DFT results

Nb2SnC MAX phase, r2SCAN structure
functional: HSE06 + Boltzmann transport with a constant mean free path
remark: the same calculation in r2SCAN missed its lab check; a component's sign depends on the scattering that is assumed
ordinary Hall coefficient for B ∥ a and ω_cτ ≪ 1 at 295 K (R_H < 0 for electrons): -3.77 ×10⁻¹⁰ m³/C
ordinary part of the weak-field Hall coefficient at 295 K for H//c (R_H < 0 if electron-like): 0.895 ×10⁻¹⁰ m³/C
295 K ordinary Hall coeff. (low field, avg. over directions, − for electrons, + for holes): -2.21 ×10⁻¹⁰ m³/C

Na3Hg2 (P42/mnm), r2SCAN structure
functional: PBEsol + Boltzmann transport with a constant relaxation time
remark: the same calculation in r2SCAN missed its lab check on Hall coefficients for a constant mean free path; so anisotropic that a polycrystal's value can lie far from the mean
ordinary Hall coefficient for B ∥ a and ω_cτ ≪ 1 at 295 K (R_H < 0 for electrons): 0.501 ×10⁻¹⁰ m³/C
ordinary part of the weak-field Hall coefficient at 295 K for H//c (R_H < 0 if electron-like): -10.8 ×10⁻¹⁰ m³/C
295 K ordinary Hall coeff. (low field, avg. over directions, − for electrons, + for holes): -3.27 ×10⁻¹⁰ m³/C

BaSn (Cmcm), r2SCAN structure, axes c < a < b
functional: LAK + Boltzmann transport with a constant mean free path
remark: the same calculation in r2SCAN missed its lab check; the mean Hall coefficient's sign depends on the scattering that is assumed; so anisotropic that a polycrystal's value can lie far from the mean
ordinary Hall coefficient for B ∥ a and ω_cτ ≪ 1 at 295 K (R_H < 0 for electrons): -66.2 ×10⁻¹⁰ m³/C
ordinary Hall effect (OHE) coefficient in a weak b-axis magnetic field at 295 K (negative for electrons): 68.3 ×10⁻¹⁰ m³/C
ordinary part of the weak-field Hall coefficient at 295 K for H//c (R_H < 0 if electron-like): -59.3 ×10⁻¹⁰ m³/C
295 K ordinary Hall coeff. (low field, avg. over directions, − for electrons, + for holes): -19.1 ×10⁻¹⁰ m³/C

LiZrSe2 (P-3m1), r2SCAN structure
functional: r2SCAN+SOC + Boltzmann transport with a constant mean free path
remark: the same calculation in r2SCAN missed its lab check; the lattice has imaginary phonons at 295 K in one or more functionals; so anisotropic that a polycrystal's value can lie far from the mean
ordinary Hall coefficient for B ∥ a and ω_cτ ≪ 1 at 295 K (R_H < 0 for electrons): -2.14 ×10⁻¹⁰ m³/C
ordinary part of the weak-field Hall coefficient at 295 K for H//c (R_H < 0 if electron-like): -3.89 ×10⁻¹⁰ m³/C
295 K ordinary Hall coeff. (low field, avg. over directions, − for electrons, + for holes): -2.72 ×10⁻¹⁰ m³/C

La4B2CI5 (C2/m), r2SCAN structure, axes b < c < a
functional: r2SCAN + Boltzmann transport with a constant relaxation time
remark: this method missed its lab check on Hall coefficients for a constant mean free path; without dispersion, so weakly bound layers or chains may lie too far apart; a component's sign depends on the scattering that is assumed; so anisotropic that a polycrystal's value can lie far from the mean; numerically unsure, as it hardly conducts in one direction
295 K ordinary Hall coeff. (low field, avg. over directions, − for electrons, + for holes): -360 ×10⁻¹⁰ m³/C

half-Heusler MgAuSn, r2SCAN structure
functional: r2SCAN+SOC + Boltzmann transport with a constant relaxation time
remark: the same calculation in r2SCAN missed its lab check on Hall coefficients for a constant mean free path
ordinary Hall coefficient for ω_cτ ≪ 1 at 295 K (R_H < 0 for electrons): 2.16 ×10⁻¹⁰ m³/C

La3B2N4 (Immm), r2SCAN structure, axes a < b < c
functional: LAK + Boltzmann transport with a constant mean free path
remark: the same calculation in r2SCAN missed its lab check; a component's sign depends on the scattering that is assumed; so anisotropic that a polycrystal's value can lie far from the mean
ordinary Hall coefficient for B ∥ a and ω_cτ ≪ 1 at 295 K (R_H < 0 for electrons): -24.0 ×10⁻¹⁰ m³/C
ordinary Hall effect (OHE) coefficient in a weak b-axis magnetic field at 295 K (negative for electrons): 7.47 ×10⁻¹⁰ m³/C
ordinary part of the weak-field Hall coefficient at 295 K for H//c (R_H < 0 if electron-like): 4.07 ×10⁻¹⁰ m³/C
295 K ordinary Hall coeff. (low field, avg. over directions, − for electrons, + for holes): -4.15 ×10⁻¹⁰ m³/C

ScCu4In (F-43m), r2SCAN structure
functional: r2SCAN+SOC + Boltzmann transport with a constant mean free path
remark: the same calculation in r2SCAN missed its lab check; the mean Hall coefficient's sign depends on the scattering that is assumed
ordinary Hall coefficient for ω_cτ ≪ 1 at 295 K (R_H < 0 for electrons): 16.7 ×10⁻¹⁰ m³/C

Mo2SbS2 (P21/m), r2SCAN structure, axes b < a < c
functional: r2SCAN + Boltzmann transport with a constant mean free path
remark: this method missed its lab check; so anisotropic that a polycrystal's value can lie far from the mean
295 K ordinary Hall coeff. (low field, avg. over directions, − for electrons, + for holes): 4.21 ×10⁻¹⁰ m³/C

Nb5Pt3O (P63/mcm), r2SCAN structure
functional: r2SCAN+SOC + Boltzmann transport with a constant mean free path
remark: the same calculation in r2SCAN missed its lab check; the mean Hall coefficient's sign depends on the scattering that is assumed; may not be converged; so anisotropic that a polycrystal's value can lie far from the mean
ordinary Hall coefficient for B ∥ a and ω_cτ ≪ 1 at 295 K (R_H < 0 for electrons): 2.00 ×10⁻¹⁰ m³/C
ordinary part of the weak-field Hall coefficient at 295 K for H//c (R_H < 0 if electron-like): 5.65 ×10⁻¹⁰ m³/C
295 K ordinary Hall coeff. (low field, avg. over directions, − for electrons, + for holes): 3.21 ×10⁻¹⁰ m³/C

ZrOs2 (P63/mmc), r2SCAN structure
functional: LAK + Boltzmann transport with a constant relaxation time
remark: the same calculation in r2SCAN missed its lab check on Hall coefficients for a constant mean free path
ordinary Hall coefficient for B ∥ a and ω_cτ ≪ 1 at 295 K (R_H < 0 for electrons): 3.06 ×10⁻¹⁰ m³/C
ordinary part of the weak-field Hall coefficient at 295 K for H//c (R_H < 0 if electron-like): -5.64 ×10⁻¹⁰ m³/C
295 K ordinary Hall coeff. (low field, avg. over directions, − for electrons, + for holes): 0.164 ×10⁻¹⁰ m³/C

Pt5P2 (C2/c), r2SCAN structure, axes b < c < a
functional: PBEsol + Boltzmann transport with a constant relaxation time
remark: the same calculation in r2SCAN missed its lab check on Hall coefficients for a constant mean free path; a component's sign depends on the scattering that is assumed
295 K ordinary Hall coeff. (low field, avg. over directions, − for electrons, + for holes): 2.02 ×10⁻¹⁰ m³/C

Ni2ZrAl (Fm-3m), r2SCAN structure
functional: LAK + Boltzmann transport with a constant relaxation time
remark: the same calculation in r2SCAN missed its lab check on Hall coefficients for a constant mean free path; the lattice has imaginary phonons at 295 K in one or more functionals
ordinary Hall coefficient for ω_cτ ≪ 1 at 295 K (R_H < 0 for electrons): 0.278 ×10⁻¹⁰ m³/C

YIr2Si2 (P4/nmm), r2SCAN structure
functional: LAK + Boltzmann transport with a constant relaxation time
remark: the same calculation in r2SCAN missed its lab check on Hall coefficients for a constant mean free path; so anisotropic that a polycrystal's value can lie far from the mean
ordinary Hall coefficient for B ∥ a and ω_cτ ≪ 1 at 295 K (R_H < 0 for electrons): 5.91 ×10⁻¹⁰ m³/C
ordinary part of the weak-field Hall coefficient at 295 K for H//c (R_H < 0 if electron-like): -1.26 ×10⁻¹⁰ m³/C
295 K ordinary Hall coeff. (low field, avg. over directions, − for electrons, + for holes): 3.52 ×10⁻¹⁰ m³/C

CaPdAl (Pbcm), r2SCAN structure, axes c < a < b
functional: PBEsol + Boltzmann transport with a constant mean free path
remark: the same calculation in r2SCAN missed its lab check; so anisotropic that a polycrystal's value can lie far from the mean
ordinary Hall coefficient for B ∥ a and ω_cτ ≪ 1 at 295 K (R_H < 0 for electrons): 1.07 ×10⁻¹⁰ m³/C
ordinary Hall effect (OHE) coefficient in a weak b-axis magnetic field at 295 K (negative for electrons): -6.95 ×10⁻¹⁰ m³/C
ordinary part of the weak-field Hall coefficient at 295 K for H//c (R_H < 0 if electron-like): -6.66 ×10⁻¹⁰ m³/C
295 K ordinary Hall coeff. (low field, avg. over directions, − for electrons, + for holes): -4.18 ×10⁻¹⁰ m³/C

D022 Al3V, r2SCAN structure
functional: LAK + Boltzmann transport with a constant relaxation time
remark: the same calculation in r2SCAN missed its lab check on Hall coefficients for a constant mean free path; the mean Hall coefficient's sign depends on the scattering that is assumed
ordinary Hall coefficient for B ∥ a and ω_cτ ≪ 1 at 295 K (R_H < 0 for electrons): -118 ×10⁻¹⁰ m³/C
ordinary part of the weak-field Hall coefficient at 295 K for H//c (R_H < 0 if electron-like): -64.3 ×10⁻¹⁰ m³/C
295 K ordinary Hall coeff. (low field, avg. over directions, − for electrons, + for holes): -99.9 ×10⁻¹⁰ m³/C

LuNi4P2 (P42/mnm), r2SCAN structure
functional: LAK + Boltzmann transport with a constant relaxation time
remark: the same calculation in r2SCAN missed its lab check on Hall coefficients for a constant mean free path
ordinary Hall coefficient for B ∥ a and ω_cτ ≪ 1 at 295 K (R_H < 0 for electrons): 3.63 ×10⁻¹⁰ m³/C
ordinary part of the weak-field Hall coefficient at 295 K for H//c (R_H < 0 if electron-like): 9.19 ×10⁻¹⁰ m³/C
295 K ordinary Hall coeff. (low field, avg. over directions, − for electrons, + for holes): 5.48 ×10⁻¹⁰ m³/C

BaAg2As2 (I4/mmm), r2SCAN structure
functional: r2SCAN + Boltzmann transport with a constant relaxation time
remark: this method missed its lab check on Hall coefficients for a constant mean free path; the mean Hall coefficient's sign depends on the scattering that is assumed
ordinary Hall coefficient for B ∥ a and ω_cτ ≪ 1 at 295 K (R_H < 0 for electrons): 13.1 ×10⁻¹⁰ m³/C
ordinary part of the weak-field Hall coefficient at 295 K for H//c (R_H < 0 if electron-like): 1.52 ×10⁻¹⁰ m³/C
295 K ordinary Hall coeff. (low field, avg. over directions, − for electrons, + for holes): 9.27 ×10⁻¹⁰ m³/C

ZrCu4Ag (F-43m), r2SCAN structure
functional: LAK + Boltzmann transport with a constant relaxation time
remark: the same calculation in r2SCAN missed its lab check on Hall coefficients for a constant mean free path; the mean Hall coefficient's sign depends on the scattering that is assumed
ordinary Hall coefficient for ω_cτ ≪ 1 at 295 K (R_H < 0 for electrons): -0.374 ×10⁻¹⁰ m³/C

BaPt5 (P6/mmm), r2SCAN structure
functional: r2SCAN + Boltzmann transport with a constant mean free path
remark: this method missed its lab check; the mean Hall coefficient's sign depends on the scattering that is assumed; may not be converged; the bands' parts of the mean Hall coefficient nearly cancel, so unequal scattering could change even its sign
ordinary Hall coefficient for B ∥ a and ω_cτ ≪ 1 at 295 K (R_H < 0 for electrons): -0.994 ×10⁻¹⁰ m³/C
ordinary part of the weak-field Hall coefficient at 295 K for H//c (R_H < 0 if electron-like): 1.20 ×10⁻¹⁰ m³/C
295 K ordinary Hall coeff. (low field, avg. over directions, − for electrons, + for holes): -0.263 ×10⁻¹⁰ m³/C

1T-Ta2CS2, r2SCAN structure
functional: PBEsol + Boltzmann transport with a constant mean free path
remark: the same calculation in r2SCAN missed its lab check; without dispersion, so weakly bound layers or chains may lie too far apart; the mean Hall coefficient's sign depends on the scattering that is assumed; so anisotropic that a polycrystal's value can lie far from the mean; numerically unsure, as it hardly conducts in one direction
ordinary Hall coefficient for B ∥ a and ω_cτ ≪ 1 at 295 K (R_H < 0 for electrons): -2.71 ×10⁻¹⁰ m³/C
ordinary part of the weak-field Hall coefficient at 295 K for H//c (R_H < 0 if electron-like): -6.74 ×10⁻¹⁰ m³/C
295 K ordinary Hall coeff. (low field, avg. over directions, − for electrons, + for holes): -4.05 ×10⁻¹⁰ m³/C

Zr5Sb3S (P63/mcm), r2SCAN structure
functional: LAK + Boltzmann transport with a constant mean free path
remark: the same calculation in r2SCAN missed its lab check; a component's sign depends on the scattering that is assumed; so anisotropic that a polycrystal's value can lie far from the mean
ordinary Hall coefficient for B ∥ a and ω_cτ ≪ 1 at 295 K (R_H < 0 for electrons): 2.32 ×10⁻¹⁰ m³/C
ordinary part of the weak-field Hall coefficient at 295 K for H//c (R_H < 0 if electron-like): 17.9 ×10⁻¹⁰ m³/C
295 K ordinary Hall coeff. (low field, avg. over directions, − for electrons, + for holes): 7.52 ×10⁻¹⁰ m³/C

LiAu3Sn4 (P63mc), r2SCAN structure
functional: LAK + Boltzmann transport with a constant relaxation time
remark: the same calculation in r2SCAN missed its lab check on Hall coefficients for a constant mean free path; so anisotropic that a polycrystal's value can lie far from the mean
ordinary Hall coefficient for B ∥ a and ω_cτ ≪ 1 at 295 K (R_H < 0 for electrons): 3.24 ×10⁻¹⁰ m³/C
ordinary part of the weak-field Hall coefficient at 295 K for H//c (R_H < 0 if electron-like): 6.52 ×10⁻¹⁰ m³/C
295 K ordinary Hall coeff. (low field, avg. over directions, − for electrons, + for holes): 4.33 ×10⁻¹⁰ m³/C

Mg3Ni2Ga (Fd-3m), r2SCAN structure
functional: r2SCAN+SOC + Boltzmann transport with a constant mean free path
remark: the same calculation in r2SCAN missed its lab check
ordinary Hall coefficient for ω_cτ ≪ 1 at 295 K (R_H < 0 for electrons): -0.925 ×10⁻¹⁰ m³/C

B2 MgAg
functional: PBEsol + Boltzmann transport with electron-phonon scattering
remark: the same calculation in r2SCAN missed its lab check on Hall coefficients for a constant mean free path
ordinary Hall coefficient for ω_cτ ≪ 1 at 295 K (R_H < 0 for electrons): 0.414 ×10⁻¹⁰ m³/C
μ_Hall (T = 295 K, e-ph scattering only): 11 cm2/V·s

K3Au5Tl (Imma), r2SCAN structure, axes a < c < b
functional: r2SCAN + Boltzmann transport with a constant mean free path
remark: this method missed its lab check
ordinary Hall coefficient for B ∥ a and ω_cτ ≪ 1 at 295 K (R_H < 0 for electrons): -12.7 ×10⁻¹⁰ m³/C
ordinary Hall effect (OHE) coefficient in a weak b-axis magnetic field at 295 K (negative for electrons): -12.9 ×10⁻¹⁰ m³/C
ordinary part of the weak-field Hall coefficient at 295 K for H//c (R_H < 0 if electron-like): -2.44 ×10⁻¹⁰ m³/C
295 K ordinary Hall coeff. (low field, avg. over directions, − for electrons, + for holes): -9.36 ×10⁻¹⁰ m³/C

CeMg2Si2-type BaPd2As2, r2SCAN structure
functional: r2SCAN+SOC + Boltzmann transport with a constant relaxation time
remark: the same calculation in r2SCAN missed its lab check on Hall coefficients for a constant mean free path
ordinary Hall coefficient for B ∥ a and ω_cτ ≪ 1 at 295 K (R_H < 0 for electrons): 2.50 ×10⁻¹⁰ m³/C
ordinary part of the weak-field Hall coefficient at 295 K for H//c (R_H < 0 if electron-like): -0.437 ×10⁻¹⁰ m³/C
295 K ordinary Hall coeff. (low field, avg. over directions, − for electrons, + for holes): 1.52 ×10⁻¹⁰ m³/C

cubic Laves phase SrAl2, r2SCAN structure
functional: r2SCAN + Boltzmann transport with a constant relaxation time
remark: this method missed its lab check on Hall coefficients for a constant mean free path
ordinary Hall coefficient for ω_cτ ≪ 1 at 295 K (R_H < 0 for electrons): 2.39 ×10⁻¹⁰ m³/C

Li2PtIn (F-43m)
functional: PBEsol + Boltzmann transport with electron-phonon scattering
remark: the same calculation in r2SCAN missed its lab check on Hall coefficients for a constant mean free path
ordinary Hall coefficient for ω_cτ ≪ 1 at 295 K (R_H < 0 for electrons): 0.958 ×10⁻¹⁰ m³/C
μ_Hall (T = 295 K, e-ph scattering only): 11 cm2/V·s

LaTiGe3 (P63/mmc), r2SCAN structure
functional: PBEsol + Boltzmann transport with a constant relaxation time
remark: the same calculation in r2SCAN missed its lab check on Hall coefficients for a constant mean free path; a component's sign depends on the scattering that is assumed
ordinary Hall coefficient for B ∥ a and ω_cτ ≪ 1 at 295 K (R_H < 0 for electrons): -0.299 ×10⁻¹⁰ m³/C
ordinary part of the weak-field Hall coefficient at 295 K for H//c (R_H < 0 if electron-like): -0.087 ×10⁻¹⁰ m³/C
295 K ordinary Hall coeff. (low field, avg. over directions, − for electrons, + for holes): -0.228 ×10⁻¹⁰ m³/C

TaRh2 (Pnma), r2SCAN structure, axes b < a < c
functional: r2SCAN + Boltzmann transport with a constant mean free path
remark: this method missed its lab check
ordinary Hall coefficient for B ∥ a and ω_cτ ≪ 1 at 295 K (R_H < 0 for electrons): 2.92 ×10⁻¹⁰ m³/C
ordinary Hall effect (OHE) coefficient in a weak b-axis magnetic field at 295 K (negative for electrons): 8.01 ×10⁻¹⁰ m³/C
ordinary part of the weak-field Hall coefficient at 295 K for H//c (R_H < 0 if electron-like): 11.4 ×10⁻¹⁰ m³/C
295 K ordinary Hall coeff. (low field, avg. over directions, − for electrons, + for holes): 7.43 ×10⁻¹⁰ m³/C

V2Al5Ge5 (Cmcm), r2SCAN structure, axes a < c < b
functional: r2SCAN + Boltzmann transport with a constant relaxation time
remark: this method missed its lab check on Hall coefficients for a constant mean free path; the mean Hall coefficient's sign depends on the scattering that is assumed
ordinary Hall coefficient for B ∥ a and ω_cτ ≪ 1 at 295 K (R_H < 0 for electrons): 0.718 ×10⁻¹⁰ m³/C
ordinary Hall effect (OHE) coefficient in a weak b-axis magnetic field at 295 K (negative for electrons): 0.254 ×10⁻¹⁰ m³/C
ordinary part of the weak-field Hall coefficient at 295 K for H//c (R_H < 0 if electron-like): 6.91 ×10⁻¹⁰ m³/C
295 K ordinary Hall coeff. (low field, avg. over directions, − for electrons, + for holes): 2.63 ×10⁻¹⁰ m³/C